DFT results

According to DFT (r2SCAN), In2O3 (Ia-3) with Ce on 6.25% of the In sites (1.9×10²¹ cm⁻³) (periodic array of neutral dopants, site beside 6 O, at the undoped r2SCAN lattice, site symmetry 2) (remark: not checked against measurements; another form is close in energy, and other methods may prefer it) has an average distance from Ce to its nearest neighbors of 2.302 Å, a shortest bond length around Ce of 2.232 Å, a maximum Ce–ligand bond length of 2.359 Å, an off-site displacement of the cerium atom of 0.02 Å, a total magnetization per dopant atom of 0.67 Bohr magnetons and an average nearest-neighbor distance of the replaced atom in the undoped crystal of 2.189 Å.